Relaxed structures from a DFT study of these cases:
- the reaction Hf(OiPr)* + F* + iPrOH(g) → Hf(OiPr)2* + HF(g) at a top Hf atom (originally bonded to 6 F; already out on the surface, 6.3 Å from its lattice site) on fluorinated monoclinic HfO2(-111), with 18.3 F per nm²
- the reaction Hf(OiPr)2* + 2 F* → Hf vacancy + HfF2(OiPr)2(g) at a top Hf atom (originally bonded to 6 F; already out on the surface, 6.3 Å from its lattice site) on fluorinated monoclinic HfO2(-111), with 18.3 F per nm²
- the reaction Hf* + 4 F* → Hf vacancy + HfF4(g) at a top Hf atom (originally bonded to 6 F; already out on the surface, 6.3 Å from its lattice site) on fluorinated monoclinic HfO2(-111), with 18.3 F per nm²
- the reaction Hf* + 4 F* + 2 iPrOH(g) → Hf vacancy + HfF2(OiPr)2(g) + 2 HF(g) at a top Hf atom (originally bonded to 6 F; already out on the surface, 6.3 Å from its lattice site) on fluorinated monoclinic HfO2(-111), with 18.3 F per nm²
- a top Hf atom (originally bonded to 6 F; already out on the surface, 6.3 Å from its lattice site) carrying 1 OiPr (the surface has 1 F fewer) on fluorinated monoclinic HfO2(-111), with 18.3 F per nm²
- a top Hf atom (originally bonded to 6 F; already out on the surface, 6.3 Å from its lattice site) carrying 2 OiPr (the surface has 2 F fewer) on fluorinated monoclinic HfO2(-111), with 18.3 F per nm²

They can include metastable forms and reference structures, such as a clean host or a free molecule. Learned potentials proposed many of the starting structures, and made any amorphous part.

A slab (C6F46H14Hf36O50), relaxed in r2SCAN+rVV10 with the first 48 atoms held:
152
Lattice="11.8704 0 0 -4.9449 11.0328 0 0 0 30" pbc="T T F"
F 9.338 1.95 6.002
F 3.736 5.632 6
F -1.868 9.308 6
F 6.496 1.331 6.55
F 0.893 5.012 6.549
F 7.156 8.689 6.55
F 2.478 2.904 6.79
F 8.741 6.584 6.793
F 3.136 10.257 6.793
F -0.059 2.375 6.91
F 6.208 6.051 6.912
F 0.603 9.726 6.913
F 7.902 3.656 7.112
F 2.297 7.333 7.113
F -3.308 11.009 7.113
F 10.588 0.273 7.436
F 4.982 3.952 7.436
F -0.624 7.63 7.437
O 4.238 0.622 7.831
Hf 9.644 2.478 7.787
O -1.368 4.301 7.831
Hf 4.039 6.155 7.787
O 4.898 7.978 7.832
Hf -1.566 9.832 7.787
Hf 6.326 0.195 8.047
Hf 0.721 3.875 8.045
Hf 6.986 7.552 8.046
Hf 3.796 2.488 8.232
Hf -1.809 6.166 8.234
Hf 4.457 9.844 8.233
F 8.348 0.873 8.5
F 2.743 4.551 8.499
F -2.862 8.229 8.502
Hf 0.484 0.349 8.714
Hf 6.749 4.027 8.713
Hf 1.143 7.705 8.713
F 1.806 2.053 8.871
O 5.873 2.157 8.941
F 8.072 5.729 8.873
O 0.267 5.835 8.941
F 2.467 9.407 8.875
O 6.533 9.512 8.942
O -0.677 2.062 9.205
O 5.588 5.74 9.205
O -0.017 9.419 9.206
O 8.494 3.226 9.455
O 2.889 6.904 9.455
O -2.716 10.583 9.456
O 3.811 2.928 10.166
O -1.795 6.594 10.169
O 4.473 10.278 10.167
O 6.608 0.2 10.489
O 1 3.877 10.497
O 7.269 7.551 10.495
O 0.215 0.261 10.818
O 6.482 3.936 10.816
O 0.876 7.614 10.813
Hf 5.494 1.981 11.095
Hf -0.111 5.657 11.099
Hf 6.16 9.332 11.094
O 4.21 0.416 11.23
O 4.87 7.771 11.232
Hf -0.274 2.311 11.333
O -1.388 4.089 11.266
Hf 5.985 5.986 11.311
Hf 0.376 9.669 11.298
Hf 8.547 3.486 11.51
Hf 2.938 7.161 11.488
Hf -2.675 10.856 11.502
O 9.649 1.681 11.588
O 4.036 5.358 11.585
O -1.568 9.045 11.576
Hf 8.355 0.111 11.718
Hf 2.744 3.775 11.729
Hf -2.853 7.47 11.724
O 1.768 1.854 12.028
O 8.039 5.517 12.026
O 2.43 9.199 12.015
O 7.251 1.916 12.327
O 1.638 5.597 12.337
O -3.963 9.277 12.328
O 4.392 2.799 12.627
O -1.19 6.51 12.629
O 5.075 10.179 12.629
O 0.464 10.029 13.342
O -0.194 2.632 13.402
O 6.052 6.341 13.351
O 2.628 0.015 13.595
O 8.898 3.678 13.628
O 3.306 7.378 13.584
F 6.31 3.835 13.818
F 0.093 0.118 13.921
O 2.389 3.672 13.923
O -3.228 7.339 13.881
F 0.735 7.501 13.9
O 3.047 11.013 13.888
Hf 7.742 5.417 14.149
Hf 2.15 9.113 14.141
Hf 1.459 1.76 14.218
F 5.604 1.422 14.446
F 6.232 8.742 14.414
F -0.053 5.097 14.461
Hf 7.663 2.066 14.557
Hf 4.408 3.417 14.583
Hf 2.028 5.742 14.555
Hf -1.219 7.071 14.597
Hf -3.576 9.387 14.571
Hf 5.061 10.756 14.583
O 9.648 1.63 14.936
O 4.02 5.334 14.933
O -1.569 8.999 14.892
Hf 4.941 7.126 14.998
Hf -0.656 10.796 14.96
F 3.348 1.766 15.243
Hf -1.247 3.406 15.152
F -2.343 5.507 15.311
F 3.961 9.162 15.309
F 7.701 3.81 15.694
F 6.69 6.167 15.716
F 2.294 7.462 15.71
F 1.095 9.812 15.706
F 1.663 0.041 15.753
O 0.514 2.489 15.893
F 7.402 1.189 16.235
F 8.058 8.483 16.233
F 6.003 10.465 16.228
F 5.245 3.21 16.288
F 1.707 4.98 16.268
F -0.31 6.913 16.276
F -0.766 10.966 16.843
O 10.107 3.649 16.938
F 4.815 7.314 16.872
H 2.835 3.263 17.254
C 0.796 2.521 17.394
H 2.713 1.497 17.538
C 2.264 2.468 17.728
H 0.41 3.497 17.671
H 10.862 1.388 17.79
H 8.438 5.615 17.818
H 0.485 0.442 17.876
C 0.039 1.413 18.079
H 7.641 3.225 18.059
H -1.721 6.013 18.107
C 9.679 3.907 18.276
C 9.321 5.375 18.415
H 8.78 1.942 18.48
C 8.529 2.99 18.645
H 2.331 2.651 18.804
H -1.331 3.685 18.921
H 0.088 1.595 19.155
H 9.088 5.595 19.458
H 8.292 3.123 19.702

A slab (C6F46H14Hf36O50), relaxed in r2SCAN+rVV10 with the first 48 atoms held:
152
Lattice="11.8704 0 0 -4.9449 11.0328 0 0 0 30" pbc="T T F"
F 9.338 1.95 6.002
F 3.736 5.632 6
F -1.868 9.308 6
F 6.496 1.331 6.55
F 0.893 5.012 6.549
F 7.156 8.689 6.55
F 2.478 2.904 6.79
F 8.741 6.584 6.793
F 3.136 10.257 6.793
F -0.059 2.375 6.91
F 6.208 6.051 6.912
F 0.603 9.726 6.913
F 7.902 3.656 7.112
F 2.297 7.333 7.113
F -3.308 11.009 7.113
F 10.588 0.273 7.436
F 4.982 3.952 7.436
F -0.624 7.63 7.437
O 4.238 0.622 7.831
Hf 9.644 2.478 7.787
O -1.368 4.301 7.831
Hf 4.039 6.155 7.787
O 4.898 7.978 7.832
Hf -1.566 9.832 7.787
Hf 6.326 0.195 8.047
Hf 0.721 3.875 8.045
Hf 6.986 7.552 8.046
Hf 3.796 2.488 8.232
Hf -1.809 6.166 8.234
Hf 4.457 9.844 8.233
F 8.348 0.873 8.5
F 2.743 4.551 8.499
F -2.862 8.229 8.502
Hf 0.484 0.349 8.714
Hf 6.749 4.027 8.713
Hf 1.143 7.705 8.713
F 1.806 2.053 8.871
O 5.873 2.157 8.941
F 8.072 5.729 8.873
O 0.267 5.835 8.941
F 2.467 9.407 8.875
O 6.533 9.512 8.942
O -0.677 2.062 9.205
O 5.588 5.74 9.205
O -0.017 9.419 9.206
O 8.494 3.226 9.455
O 2.889 6.904 9.455
O -2.716 10.583 9.456
O 3.789 2.908 10.184
O -1.785 6.548 10.168
O 4.47 10.276 10.168
O 6.564 0.203 10.48
O 0.981 3.842 10.513
O 7.276 7.58 10.469
O 0.227 0.242 10.78
O 6.469 3.938 10.82
O 0.872 7.615 10.816
Hf 5.449 1.999 11.123
Hf -0.07 5.616 11.102
Hf 6.131 9.34 11.112
O 4.872 7.774 11.213
O 4.181 0.425 11.34
Hf -0.326 2.227 11.32
Hf 5.978 5.999 11.283
Hf 0.385 9.666 11.308
O 9.565 1.694 11.487
Hf 8.516 3.503 11.512
O -1.351 4.044 11.465
O 4.04 5.36 11.534
Hf 2.93 7.149 11.505
Hf -2.692 10.848 11.494
O -1.581 9.065 11.575
Hf 8.338 0.107 11.702
Hf -2.851 7.46 11.663
Hf 2.752 3.798 11.777
O 8.046 5.571 11.951
O 2.445 9.223 11.995
O 1.761 1.867 12.052
O 7.176 1.905 12.317
O 1.667 5.595 12.316
O -3.976 9.295 12.341
O -1.154 6.541 12.588
O 4.413 2.866 12.719
O 5.131 10.229 12.656
O -0.397 1.442 13.32
O 6.031 6.304 13.324
O 0.532 10.051 13.342
O 3.366 7.459 13.529
O 8.514 3.698 13.564
O 8.059 0.071 13.849
O -3.187 7.265 13.811
O -2.44 10.943 13.8
O 2.256 3.617 13.928
F 0.838 7.527 13.897
Hf 7.716 5.443 14.112
Hf 2.286 9.152 14.128
Hf 1.361 1.741 14.191
F 6.221 3.821 14.318
F -0.007 4.995 14.25
Hf 10.206 0.13 14.528
Hf 7.575 2.073 14.455
Hf -1.135 6.815 14.544
F 6.375 8.627 14.521
Hf -3.454 9.171 14.501
F 5.501 1.399 14.596
Hf 4.236 3.377 14.759
Hf 1.884 5.694 14.766
O -1.433 8.794 14.812
O 3.953 5.331 14.852
O 9.485 1.859 14.996
Hf 4.896 7.136 14.956
Hf -0.626 10.676 14.953
F -4.563 10.877 15.11
F 4.164 9.288 15.153
F 3.193 1.645 15.372
F -2.453 5.554 15.419
F 6.664 6.08 15.706
F 2.555 7.458 15.725
F 1.136 9.77 15.719
F 0.504 2.348 15.782
F 0.221 6.579 16.02
F 7.917 3.422 16.139
F 7.378 1.066 16.243
F 1.972 4.638 16.343
F -3.622 8.664 16.334
F 4.956 3.192 16.513
O 10.147 0.217 16.679
F 4.899 7.356 16.843
F -1.15 10.62 16.776
H 6.14 9.449 17.037
Hf 9.161 2.016 17.165
C 5.743 10.268 17.638
H 0.697 0.311 17.745
O 10.343 3.25 17.948
H -1.12 5.918 17.913
H 3.795 9.387 17.931
H 0.858 4.394 18.341
C 6.869 10.92 18.409
C 4.635 9.746 18.524
H 9.155 5.514 18.585
F 8.257 1.548 18.769
C -1.641 5.501 18.776
H 11.429 0.687 19.049
C -1.151 4.09 19.041
H -4.518 10.177 19.045
H 5.013 8.9 19.099
C 0.35 4.015 19.227
H 4.285 10.513 19.214
H 0.671 2.986 19.395
H -1.435 6.14 19.637
H 10.212 3.69 19.929
H 0.65 4.615 20.088

A slab (C6F46H14Hf36O50), relaxed in r2SCAN+rVV10 with the first 48 atoms held:
152
Lattice="11.8704 0 0 -4.9449 11.0328 0 0 0 30" pbc="T T F"
F 9.338 1.95 6.002
F 3.736 5.632 6
F -1.868 9.308 6
F 6.496 1.331 6.55
F 0.893 5.012 6.549
F 7.156 8.689 6.55
F 2.478 2.904 6.79
F 8.741 6.584 6.793
F 3.136 10.257 6.793
F -0.059 2.375 6.91
F 6.208 6.051 6.912
F 0.603 9.726 6.913
F 7.902 3.656 7.112
F 2.297 7.333 7.113
F -3.308 11.009 7.113
F 10.588 0.273 7.436
F 4.982 3.952 7.436
F -0.624 7.63 7.437
O 4.238 0.622 7.831
Hf 9.644 2.478 7.787
O -1.368 4.301 7.831
Hf 4.039 6.155 7.787
O 4.898 7.978 7.832
Hf -1.566 9.832 7.787
Hf 6.326 0.195 8.047
Hf 0.721 3.875 8.045
Hf 6.986 7.552 8.046
Hf 3.796 2.488 8.232
Hf -1.809 6.166 8.234
Hf 4.457 9.844 8.233
F 8.348 0.873 8.5
F 2.743 4.551 8.499
F -2.862 8.229 8.502
Hf 0.484 0.349 8.714
Hf 6.749 4.027 8.713
Hf 1.143 7.705 8.713
F 1.806 2.053 8.871
O 5.873 2.157 8.941
F 8.072 5.729 8.873
O 0.267 5.835 8.941
F 2.467 9.407 8.875
O 6.533 9.512 8.942
O -0.677 2.062 9.205
O 5.588 5.74 9.205
O -0.017 9.419 9.206
O 8.494 3.226 9.455
O 2.889 6.904 9.455
O -2.716 10.583 9.456
O 3.812 2.918 10.171
O -1.794 6.587 10.172
O 4.472 10.261 10.167
O 6.601 0.214 10.483
O 0.997 3.889 10.495
O 7.267 7.54 10.48
O 0.208 0.246 10.818
O 6.482 3.931 10.819
O 0.87 7.606 10.815
Hf 5.486 1.986 11.109
Hf -0.097 5.649 11.086
Hf 6.176 9.319 11.081
O 4.202 0.421 11.256
Hf -0.295 2.314 11.316
O -1.401 4.1 11.281
Hf 5.971 5.981 11.3
O 4.876 7.772 11.263
Hf 0.367 9.678 11.303
O 9.62 1.682 11.536
Hf 8.536 3.473 11.514
O 4.017 5.373 11.523
Hf 2.926 7.163 11.507
Hf -2.681 10.82 11.515
O -1.568 9.032 11.559
Hf 8.347 0.116 11.694
Hf 2.758 3.805 11.725
Hf -2.866 7.473 11.718
O 1.763 1.845 11.966
O 8.037 5.513 12.015
O 2.405 9.217 11.983
O -3.96 9.24 12.326
O 7.234 1.913 12.356
O 1.641 5.595 12.36
O -1.178 6.527 12.628
O 5.108 10.203 12.615
O 4.444 2.878 12.653
O -0.283 2.551 13.353
O 5.998 6.189 13.35
O 0.436 10.031 13.362
O 2.63 0.037 13.61
O 3.309 7.456 13.582
O 8.835 3.662 13.67
O 2.334 3.616 13.845
O 3.08 10.97 13.831
F 0.185 0.018 13.927
O -3.24 7.278 13.866
F 0.798 7.47 13.885
Hf 1.45 1.76 14.052
Hf 7.734 5.408 14.112
Hf 2.146 9.144 14.103
F 6.382 3.694 14.219
F -0.144 4.887 14.335
F 6.175 8.549 14.312
F 5.47 1.37 14.483
Hf 7.664 1.927 14.61
Hf -1.178 6.966 14.551
Hf 5.14 10.623 14.552
Hf 4.335 3.31 14.661
Hf 1.893 5.629 14.67
Hf -3.657 9.248 14.751
O 3.946 5.235 14.851
O -1.568 8.85 14.907
O 9.693 1.447 14.962
Hf 4.833 7.01 15.022
Hf -0.748 10.705 15.049
Hf -1.398 3.332 15.266
F 3.149 1.786 15.38
F -2.352 5.507 15.398
F 3.926 9.198 15.391
F 0.339 2.054 15.702
F 6.589 5.899 15.696
F 0.983 9.495 15.702
F 2.633 7.141 15.842
F -2.872 10.682 15.945
F 0.171 6.581 15.976
F 6.454 10.19 16.012
F 7.23 0.84 16.128
O 8.364 3.306 16.051
F 1.817 4.469 16.186
F 8.076 8.103 16.26
F 5.132 3.208 16.404
F 4.476 0.128 16.862
F 5.047 7.431 16.856
O -0.862 3.87 16.99
H 6.931 2.961 17.482
C 7.989 3.217 17.493
H 7.454 5.303 17.677
H 8.334 1.126 17.95
H 9.804 2.103 17.983
H 1.554 2.988 17.978
H 9.154 4.97 18.036
C 8.14 4.587 18.123
H 1.051 5.538 18.133
C 8.739 2.1 18.205
H 0.258 1.836 18.334
C -0.369 3.913 18.336
H -0.605 6.059 18.476
C 0.659 2.822 18.574
C 0.145 5.296 18.684
H -1.237 3.712 18.972
H 7.89 4.511 19.183
H 8.628 2.234 19.283
H 0.94 2.826 19.629
H 0.37 5.325 19.752

A slab (C6F46H14Hf36O50), relaxed in r2SCAN+rVV10 with the first 48 atoms held:
152
Lattice="11.8704 0 0 -4.9449 11.0328 0 0 0 30" pbc="T T F"
F 9.338 1.95 6.002
F 3.736 5.632 6
F -1.868 9.308 6
F 6.496 1.331 6.55
F 0.893 5.012 6.549
F 7.156 8.689 6.55
F 2.478 2.904 6.79
F 8.741 6.584 6.793
F 3.136 10.257 6.793
F -0.059 2.375 6.91
F 6.208 6.051 6.912
F 0.603 9.726 6.913
F 7.902 3.656 7.112
F 2.297 7.333 7.113
F -3.308 11.009 7.113
F 10.588 0.273 7.436
F 4.982 3.952 7.436
F -0.624 7.63 7.437
O 4.238 0.622 7.831
Hf 9.644 2.478 7.787
O -1.368 4.301 7.831
Hf 4.039 6.155 7.787
O 4.898 7.978 7.832
Hf -1.566 9.832 7.787
Hf 6.326 0.195 8.047
Hf 0.721 3.875 8.045
Hf 6.986 7.552 8.046
Hf 3.796 2.488 8.232
Hf -1.809 6.166 8.234
Hf 4.457 9.844 8.233
F 8.348 0.873 8.5
F 2.743 4.551 8.499
F -2.862 8.229 8.502
Hf 0.484 0.349 8.714
Hf 6.749 4.027 8.713
Hf 1.143 7.705 8.713
F 1.806 2.053 8.871
O 5.873 2.157 8.941
F 8.072 5.729 8.873
O 0.267 5.835 8.941
F 2.467 9.407 8.875
O 6.533 9.512 8.942
O -0.677 2.062 9.205
O 5.588 5.74 9.205
O -0.017 9.419 9.206
O 8.494 3.226 9.455
O 2.889 6.904 9.455
O -2.716 10.583 9.456
O 3.812 2.919 10.171
O -1.793 6.587 10.172
O 4.472 10.261 10.167
O 6.601 0.214 10.482
O 0.997 3.889 10.495
O 7.267 7.54 10.48
O 0.208 0.246 10.818
O 6.482 3.931 10.819
O 0.87 7.606 10.815
Hf 5.486 1.986 11.109
Hf -0.096 5.649 11.086
Hf 6.177 9.319 11.081
O 4.201 0.421 11.255
Hf -0.295 2.314 11.316
O -1.4 4.1 11.281
Hf 5.971 5.981 11.3
O 4.876 7.772 11.262
Hf 0.367 9.678 11.302
O 9.62 1.682 11.535
Hf 8.536 3.473 11.514
O 4.017 5.373 11.523
Hf 2.926 7.163 11.507
Hf -2.681 10.82 11.515
O -1.568 9.032 11.558
Hf 8.348 0.117 11.693
Hf 2.758 3.805 11.725
Hf -2.866 7.473 11.719
O 1.763 1.845 11.966
O 8.038 5.512 12.015
O 2.404 9.218 11.982
O -3.96 9.239 12.327
O 7.235 1.914 12.355
O 1.641 5.595 12.361
O -1.177 6.527 12.629
O 5.108 10.203 12.615
O 4.444 2.878 12.652
O -0.283 2.55 13.354
O 5.998 6.189 13.35
O 0.435 10.031 13.361
O 2.63 0.036 13.61
O 3.31 7.458 13.583
O 8.835 3.661 13.67
O 2.333 3.615 13.844
O 3.081 10.971 13.829
F 0.185 0.017 13.926
O -3.239 7.277 13.866
F 0.8 7.47 13.885
Hf 1.449 1.76 14.051
Hf 7.734 5.408 14.113
Hf 2.146 9.146 14.101
F 6.382 3.693 14.218
F -0.144 4.885 14.336
F 6.173 8.548 14.312
F 5.469 1.369 14.481
Hf 7.664 1.926 14.609
Hf -1.176 6.965 14.551
Hf 5.141 10.622 14.552
Hf 4.335 3.308 14.66
Hf 1.893 5.627 14.673
O 3.947 5.233 14.847
Hf -3.657 9.247 14.751
O -1.567 8.848 14.906
O 9.693 1.446 14.964
Hf 4.832 7.009 15.022
Hf -0.749 10.704 15.048
Hf -1.398 3.331 15.268
F 3.148 1.784 15.38
F -2.351 5.506 15.399
F 3.923 9.2 15.392
F 0.338 2.055 15.703
F 6.587 5.896 15.696
F 0.984 9.493 15.7
F 2.642 7.133 15.847
F -2.87 10.68 15.945
F 0.177 6.578 15.975
F 6.457 10.188 16.011
F 7.227 0.839 16.125
O 8.364 3.304 16.052
F 1.82 4.465 16.187
F 8.078 8.1 16.259
F 5.132 3.208 16.404
F 4.476 0.127 16.861
F 5.055 7.439 16.854
O -0.863 3.872 16.992
H 6.93 2.955 17.479
C 7.987 3.213 17.493
H 7.452 5.299 17.675
H 8.352 1.122 17.929
H 9.807 2.119 18.01
H 1.55 2.984 17.981
H 9.149 4.965 18.045
C 8.134 4.582 18.125
H 1.053 5.539 18.134
C 8.738 2.097 18.206
H 0.25 1.838 18.34
C -0.37 3.917 18.337
H -0.603 6.064 18.474
C 0.655 2.823 18.578
C 0.147 5.3 18.684
H -1.239 3.72 18.974
H 7.877 4.505 19.183
H 8.598 2.216 19.282
H 0.937 2.828 19.633
H 0.369 5.329 19.753

A slab (C6F46H14Hf36O50), relaxed in r2SCAN+rVV10 with the first 48 atoms held:
152
Lattice="11.8704 0 0 -4.9449 11.0328 0 0 0 30" pbc="T T F"
F 9.338 1.95 6.002
F 3.736 5.632 6
F -1.868 9.308 6
F 6.496 1.331 6.55
F 0.893 5.012 6.549
F 7.156 8.689 6.55
F 2.478 2.904 6.79
F 8.741 6.584 6.793
F 3.136 10.257 6.793
F -0.059 2.375 6.91
F 6.208 6.051 6.912
F 0.603 9.726 6.913
F 7.902 3.656 7.112
F 2.297 7.333 7.113
F -3.308 11.009 7.113
F 10.588 0.273 7.436
F 4.982 3.952 7.436
F -0.624 7.63 7.437
O 4.238 0.622 7.831
Hf 9.644 2.478 7.787
O -1.368 4.301 7.831
Hf 4.039 6.155 7.787
O 4.898 7.978 7.832
Hf -1.566 9.832 7.787
Hf 6.326 0.195 8.047
Hf 0.721 3.875 8.045
Hf 6.986 7.552 8.046
Hf 3.796 2.488 8.232
Hf -1.809 6.166 8.234
Hf 4.457 9.844 8.233
F 8.348 0.873 8.5
F 2.743 4.551 8.499
F -2.862 8.229 8.502
Hf 0.484 0.349 8.714
Hf 6.749 4.027 8.713
Hf 1.143 7.705 8.713
F 1.806 2.053 8.871
O 5.873 2.157 8.941
F 8.072 5.729 8.873
O 0.267 5.835 8.941
F 2.467 9.407 8.875
O 6.533 9.512 8.942
O -0.677 2.062 9.205
O 5.588 5.74 9.205
O -0.017 9.419 9.206
O 8.494 3.226 9.455
O 2.889 6.904 9.455
O -2.716 10.583 9.456
O 3.801 2.914 10.179
O -1.796 6.579 10.187
O 4.482 10.295 10.163
O 6.605 0.189 10.481
O 1.011 3.885 10.528
O 7.27 7.554 10.509
O 0.212 0.262 10.808
O 6.48 3.947 10.815
O 0.881 7.618 10.82
Hf 5.485 1.984 11.109
Hf -0.13 5.662 11.127
Hf 6.169 9.328 11.093
O 4.2 0.419 11.228
O 4.86 7.782 11.225
Hf -0.264 2.311 11.258
O -1.387 4.078 11.269
Hf 5.977 5.992 11.299
Hf 0.363 9.681 11.305
Hf 8.54 3.497 11.524
Hf 2.939 7.168 11.464
Hf -2.675 10.855 11.513
O 9.671 1.689 11.619
O 4.014 5.37 11.563
O -1.567 9.035 11.561
Hf 8.367 0.122 11.708
Hf 2.793 3.743 11.787
Hf -2.827 7.458 11.774
O 8.014 5.54 12.015
O 2.437 9.216 12.012
O 1.745 1.849 12.054
O 7.241 1.901 12.275
O 1.639 5.616 12.349
O -3.965 9.271 12.319
O 5.073 10.164 12.629
O 4.479 2.831 12.678
O -1.161 6.469 12.704
F -0.179 2.68 13.328
O 5.96 6.317 13.351
O 0.452 10.057 13.352
O 8.729 3.658 13.605
O 3.247 7.34 13.594
O -2.3 10.964 13.574
O 8.044 0.03 13.919
O 2.414 3.698 13.933
O -3.243 7.342 13.898
Hf 7.692 5.382 14.111
F 0.75 7.524 14.098
Hf 2.131 9.166 14.088
O 0.149 0.106 14.188
Hf 1.435 1.673 14.257
Hf 2.064 5.709 14.406
F 6.195 8.717 14.419
Hf 7.699 2.113 14.461
O 6.451 3.782 14.495
Hf -3.543 9.395 14.495
Hf 5.18 10.71 14.583
F 5.679 1.328 14.65
Hf 4.52 3.368 14.768
F 0.16 5.22 14.821
Hf -1.256 6.891 14.781
F 9.765 1.619 14.851
O -1.557 8.88 14.934
Hf 4.901 7.061 15.008
F 3.347 1.686 15.146
O 4 5.288 15.067
Hf -0.709 10.709 15.093
F 3.922 9.103 15.234
F 9.294 5.477 15.457
F 6.648 6.152 15.723
F 1.125 9.718 15.723
F 0.799 2.443 15.868
F 2.455 7.057 15.887
F -2.879 10.857 15.86
F 7.693 1.993 16.35
F 7.78 8.652 16.29
F -0.511 7.002 16.529
F 5.759 10.392 16.476
F 4.748 3.134 16.636
F 5.176 7.735 16.847
F 4.425 0.067 16.931
H 3.125 10.639 17.536
H 1.883 1.568 17.903
Hf 6.537 9.058 18.122
H 2.585 9.057 18.152
C 2.776 10.098 18.421
O -4.029 10.279 18.714
H 1.834 10.556 18.729
F 7.149 7.404 18.844
H -2.027 10.58 18.879
H 9.507 1.096 18.953
C 1.885 1.42 18.981
O 4.981 9.486 19.112
C -2.951 10.977 19.314
H 0.961 1.834 19.391
H 2.731 1.967 19.402
C 3.824 10.188 19.518
C 9.135 0.591 19.848
H 8.266 1.14 20.213
H 3.444 9.69 20.419
H 9.914 0.622 20.611
C -2.964 10.712 20.808
H -2.914 9.641 21.008
H 1.064 0.074 21.251
H 2.834 0.163 21.288

A slab (C6F46H14Hf36O50), relaxed in r2SCAN+rVV10 with the first 48 atoms held:
152
Lattice="11.8704 0 0 -4.9449 11.0328 0 0 0 30" pbc="T T F"
F 9.338 1.95 6.002
F 3.736 5.632 6
F -1.868 9.308 6
F 6.496 1.331 6.55
F 0.893 5.012 6.549
F 7.156 8.689 6.55
F 2.478 2.904 6.79
F 8.741 6.584 6.793
F 3.136 10.257 6.793
F -0.059 2.375 6.91
F 6.208 6.051 6.912
F 0.603 9.726 6.913
F 7.902 3.656 7.112
F 2.297 7.333 7.113
F -3.308 11.009 7.113
F 10.588 0.273 7.436
F 4.982 3.952 7.436
F -0.624 7.63 7.437
O 4.238 0.622 7.831
Hf 9.644 2.478 7.787
O -1.368 4.301 7.831
Hf 4.039 6.155 7.787
O 4.898 7.978 7.832
Hf -1.566 9.832 7.787
Hf 6.326 0.195 8.047
Hf 0.721 3.875 8.045
Hf 6.986 7.552 8.046
Hf 3.796 2.488 8.232
Hf -1.809 6.166 8.234
Hf 4.457 9.844 8.233
F 8.348 0.873 8.5
F 2.743 4.551 8.499
F -2.862 8.229 8.502
Hf 0.484 0.349 8.714
Hf 6.749 4.027 8.713
Hf 1.143 7.705 8.713
F 1.806 2.053 8.871
O 5.873 2.157 8.941
F 8.072 5.729 8.873
O 0.267 5.835 8.941
F 2.467 9.407 8.875
O 6.533 9.512 8.942
O -0.677 2.062 9.205
O 5.588 5.74 9.205
O -0.017 9.419 9.206
O 8.494 3.226 9.455
O 2.889 6.904 9.455
O -2.716 10.583 9.456
O 3.789 2.898 10.188
O -1.788 6.58 10.176
O 4.48 10.295 10.161
O 6.588 0.193 10.483
O 1.011 3.866 10.521
O 7.267 7.556 10.485
O 0.216 0.264 10.797
O 6.477 3.943 10.814
O 0.881 7.616 10.823
Hf 5.471 1.998 11.116
Hf -0.091 5.657 11.138
Hf 6.145 9.32 11.078
Hf -0.267 2.312 11.242
O 4.858 7.777 11.223
O 4.199 0.415 11.303
O -1.38 4.091 11.292
Hf 5.972 5.995 11.298
Hf 0.378 9.668 11.289
Hf 8.542 3.505 11.518
O 4.028 5.351 11.536
Hf 2.928 7.129 11.505
Hf -2.675 10.854 11.49
O 9.662 1.697 11.596
O -1.581 9.056 11.56
Hf 8.366 0.126 11.706
Hf -2.829 7.446 11.724
Hf 2.783 3.772 11.817
O 8.012 5.541 12.002
O 2.452 9.22 11.994
O 1.744 1.825 12.057
O 7.233 1.905 12.274
O 1.65 5.588 12.349
O -3.968 9.281 12.286
O 5.114 10.199 12.628
O 4.47 2.829 12.702
O -1.155 6.548 12.66
F -0.225 2.621 13.322
O 5.953 6.319 13.344
O 0.461 9.944 13.339
O 8.705 3.667 13.603
O 3.3 7.39 13.58
O -2.343 10.946 13.738
O 8.045 0.033 13.881
O 2.387 3.643 13.948
O -3.276 7.318 13.86
Hf 7.637 5.371 14.109
Hf 2.197 9.124 14.072
Hf 1.42 1.734 14.239
F 0.83 7.471 14.204
O 0.213 0.063 14.302
Hf 7.689 2.106 14.438
F 6.205 8.703 14.444
Hf -3.552 9.314 14.391
O 6.427 3.75 14.523
F -0.018 5.126 14.489
F 5.643 1.289 14.625
Hf 5.201 10.746 14.586
Hf 1.981 5.609 14.729
Hf -1.256 6.841 14.715
F 9.762 1.65 14.808
Hf 4.483 3.33 14.803
O -1.587 8.853 14.914
O 4.057 5.255 14.995
Hf 4.858 7.074 15.036
Hf -0.632 10.653 14.996
F 3.952 9.184 15.241
F 3.279 1.602 15.269
F 9.257 5.509 15.457
F 6.644 6.172 15.727
F 1.182 9.795 15.717
F 0.698 2.226 15.911
F 2.77 7.18 15.907
F 7.669 1.843 16.318
F -4.003 9.114 16.306
F 1.771 4.748 16.384
F -0.305 6.863 16.379
F 5.622 10.535 16.526
F 4.797 3.043 16.653
F 5.3 7.87 16.827
F -1.037 10.698 16.844
H 2.94 10.568 17.723
H 1.999 1.036 17.91
Hf 6.47 9.281 18.146
H 2.535 8.911 18.237
H -0.119 2.184 18.499
C 2.646 9.944 18.572
O -4.267 10.706 18.635
F 7.344 7.72 18.812
C 1.499 0.806 18.86
H 1.677 10.301 18.925
O 4.909 9.497 19.187
H 9.178 1.058 19.254
C 0.637 1.987 19.26
H 1.249 2.884 19.369
H -1.813 10.629 19.57
C 3.697 10.047 19.665
C 2.552 0.461 19.894
H 3.232 1.303 20.034
C 8.872 0.447 20.108
H 0.138 1.786 20.21
H 7.958 0.874 20.524
H 3.387 9.442 20.526
H 2.079 0.229 20.851
H 9.655 0.493 20.865
